DFT results

trigonal Ni2CoCuIn2 (P3m1), -1.5% biaxial strain in the (0001) plane by DFT-PBEsol → volume 13 Å³ per atom
orthorhombic Sn4SbAs2 (Fmm2) by PET-OMat-S (machine-learned potential) → volume 31 Å³ per atom
trigonal K2MoF6 (P-3m1) by DFT-PBEsol → volume 15 Å³ per atom
monoclinic Co3PtNi2 (P2/m), +0.75% uniaxial strain along [010] by DFT-PBEsol → volume 11 Å³ per atom